{"formula": "Ni3N", "sg": "P6322", "case": "+2% biaxial strain in the (10-10) plane", "xc": "vdW-DF2", "density of states within about 0.2 eV of the Fermi energy [states/eV per atom]": 0.610}